ScPb₂BiO₆ in P2₁/c / N12 (remark: doubtful: it includes the strain energy of another functional's geometry) / formation energy per atom -1.60 eV/atom
(112̄0) BeCdHgS₃ surface in P3m1, 7.8 Å thick film / r2SCAN meta-GGA / ionization energy 6.11 eV
CaLaBi₆ in P4/mmm, neutral Bi monovacancy (next to 8 Bi, 2 Ca and 2 La), 32-atom host supercell / HSE06 hybrid DFT (remark: doubtful) / near-Fermi-level density of states (DOS, window half-width ≈ 0.4 eV) 0.496 states/eV per atom
CsRbAgP in Ama2 / HSE06 hybrid DFT / formation energy per atom -0.33 eV/atom
Ti₁₀Sn₇ in P3̄1m, Sc atom occupying a Ti lattice site (14-fold site), 1 of 20 replaced / r2SCAN meta-GGA / near-Fermi-level density of states (DOS, window half-width ≈ 0.4 eV) 0.832 states/eV per atom
ScPt5Zn4 in P4/mmm / PET-OMat-S (machine-learned potential) / elastic tensor component C44 79.71 GPa / ν_H 0.341 / polycrystalline longitudinal sound velocity 4.154 km/s / polycrystalline transverse sound velocity 2.041 km/s / Debye temperature (elastic) 275.6 K
(001) monoclinic wolframite-type CuWO₄ surface in P2/c, 7.5 Å thick film / HSE06 hybrid DFT (remark: not the ground state) / net spin moment 0.17 Bohr magnetons per atom
Mg4AgGa5 in P4/mmm, (101) surface, 6.0 Å film / r2SCAN meta-GGA / mean nearest-neighbour distance 2.708 angstrom / extent of the slab's atomic coordinates along the surface normal 5.475 angstrom / minimum distance between any two atoms 2.607 angstrom
Ti₄CuAl₅ in P3m1, Cd atom occupying an Al lattice site (site 4 of 5), 1 of 20 replaced / BEEF-vdW / near-Fermi-level density of states (DOS, window half-width ≈ 0.4 eV) 0.809 states/eV per atom
CN, (010)-cut slab, slab thickness of about 11 Å / HSE06 hybrid DFT (remark: doubtful) / work function φ 4.15 eV
CoCu3Al4 in P4/mmm, (110) surface, 8.2 Å film / HSE06 hybrid DFT / net spin moment 0.15 Bohr magnetons per atom
CsInBr₃ in Fm3̄m / r2SCAN meta-GGA / formation energy per atom -1.54 eV/atom
Y₃CuO in Cmcm, neutral O monovacancy, 30-atom host supercell / r2SCAN meta-GGA / near-Fermi-level density of states (DOS, window half-width ≈ 0.4 eV) 0.804 states/eV per atom
Sr₂AuZn₄Sn₃ in P4̄m2, neutral Sn monovacancy (4-fold site), 30-atom host supercell / r2SCAN meta-GGA / avg. 1NN radial relaxation around the defect (+ outward, − inward) -0.908 angstrom / maximum displacement of a host atom from its unrelaxed position 0.913 angstrom
C₂NH₈Br in P2₁/m, Ge atom occupying a N lattice site, 1 of 4 replaced / r2SCAN meta-GGA / calculated largest E_g near the Fermi energy 4.028 eV / calculated ε(lowest unoccupied) − ε(highest occupied) 0.306 eV
(110) La₃RhSe₂ surface in I4/mmm, 12.1 Å thick film / HSE06 hybrid DFT / work function φ 2.71 eV
Cu₅Pd₃Sn₃ in Cm / HSE06 hybrid DFT / near-Fermi-level density of states (DOS, window half-width ≈ 0.4 eV) 0.250 states/eV per atom
Ge₂Ga₂Bi₂SeS in Pm / rev-vdW-DF2 / ΔE_mix vs. P3m1 GeGaBiSe and P3m1 GeGaBiS -0.940 meV/atom
(100) RbPO₃ surface in P2₁/c, 11.9 Å thick film / r2SCAN+D3(BJ)-ATM / specific surface energy 0.36 J m-2
(010) SrAgBiSe₃ surface in P2₁/m, 4.2 Å thick film / HSE06 hybrid DFT / ionization energy 5.64 eV
AgCuGa₄ in P4/mmm / MACE-MPA-0 (machine-learned potential) / elastic tensor component C44 21.16 GPa / ν_H 0.382 / polycrystalline longitudinal sound velocity 3.476 km/s / polycrystalline transverse sound velocity 1.518 km/s / Debye temperature (elastic) 193.4 K
MgV₂P₂O₁₀ in C2/m, neutral P interstitial, 30-atom host supercell / LDA+U / total magnetic moment per cell 6.998 μB / largest local magnetic moment (spin contribution) 2.258 μB
HfTiSi₄ in Pmma, neutral Si-on-Ti antisite, 48-site supercell, all Δμ = 0 relative to the elemental phases / PET-MAD-S 1.6 (machine-learned potential) / defect formation enthalpy ΔH_f 4.65 eV
Pb3Sn2HgTe6 in Pm, neutral Sn vacancy (site 1 of 2), 24-atom cell / DFT (PBEsol) / near-Fermi-level density of states (DOS, window half-width ≈ 0.4 eV) 0.418 states/eV per atom